Calculated properties

W_In-H complex near the amorphous Al2O3/bixbyite In2O3(001) interface, 3.7 Å inside the bixbyite In2O3 layer, measured from interface 1 | r²SCAN (remark: one site in one model; shallow levels aren't counted; the passivant doesn't stay bonded at the defect) | lowest-energy charge state when the Fermi level lies at the valence band edge of bixbyite In2O3: 4 e | stable charge state with the Fermi level at the conduction band minimum of bixbyite In2O3: 3 e